Calculated properties

AuPdSn2 (space group P-3m1), (11-20) surface, film thickness 8.5 Å
functional: DFT (PBE)
mean NN distance: 2.747 Å
vertical distance between the film's topmost and bottommost nuclei: 6.382 Å
shortest nearest-neighbor distance: 2.687 Å

BN (space group P-6m2), two-dimensional structure, layer count 5
functional: rev-vdW-DF2
mean NN distance: 1.450 Å
thickness between the outermost atoms: 13.12 Å
average spacing between neighboring layers: 3.279 Å

Sb4AsPS4 (space group Cm), (010) surface, 7.9 Å film
functional: DFT (PBEsol)
mean NN distance: 2.468 Å
vertical distance between the film's topmost and bottommost nuclei: 6.848 Å
shortest nearest-neighbor distance: 2.333 Å

PbGe3 (space group P3m1), (11-20) surface, 6.3 Å film
functional: DFT (PBEsol)
mean NN distance: 2.593 Å
vertical distance between the film's topmost and bottommost nuclei: 5.226 Å
shortest nearest-neighbor distance: 2.443 Å

TaMo2 (space group Fmmm), (110) surface, 5.3 Å film
functional: DFT (PBE)
mean NN distance: 2.543 Å
vertical distance between the film's topmost and bottommost nuclei: 3.587 Å
shortest nearest-neighbor distance: 2.462 Å

Pd2Ni3 (space group I4/mmm), (110) surface, film thickness 5.7 Å
functional: DFT (PBE)
mean NN distance: 2.456 Å
vertical distance between the film's topmost and bottommost nuclei: 4.001 Å
shortest nearest-neighbor distance: 2.355 Å

PdNi (space group C2/m), (100) surface, film thickness 4.3 Å
functional: DFT (PBE)
mean NN distance: 2.523 Å
vertical distance between the film's topmost and bottommost nuclei: 2.319 Å
shortest nearest-neighbor distance: 2.431 Å

Pt3S2Se4 (space group Cm), (010) surface, film thickness 3.7 Å
functional: DFT-LDA
mean NN distance: 2.284 Å
vertical distance between the film's topmost and bottommost nuclei: 3.455 Å
shortest nearest-neighbor distance: 2.245 Å

rutile IrO2, (001) surface, film thickness 9.5 Å
functional: DFT (PBEsol)
mean NN distance: 1.923 Å
vertical distance between the film's topmost and bottommost nuclei: 7.922 Å
shortest nearest-neighbor distance: 1.887 Å

RuIrGaAl (space group P4mm), (110) surface, film thickness 4.2 Å
functional: DFT (PBEsol)
mean NN distance: 2.543 Å
vertical distance between the film's topmost and bottommost nuclei: 2.688 Å
shortest nearest-neighbor distance: 2.530 Å

Sn3H, sheet, with Br for the outermost H
functional: DFT (PBE)
mean NN distance: 2.690 Å
thickness between the outermost atoms: 13.59 Å
d_NN between a substituted site and the rest of the film: 2.514 Å

ordered WTe0.75S1.25, two-dimensional structure
functional: DFT (PBE)
mean NN distance: 2.511 Å
thickness between the outermost atoms: 3.492 Å
lattice parameter a: 6.534 Å
lattice parameter b: 12.19 Å
average distance from Te to its 3 nearest neighbors: 2.833 Å
average distance from S to its 3 nearest neighbors: 2.436 Å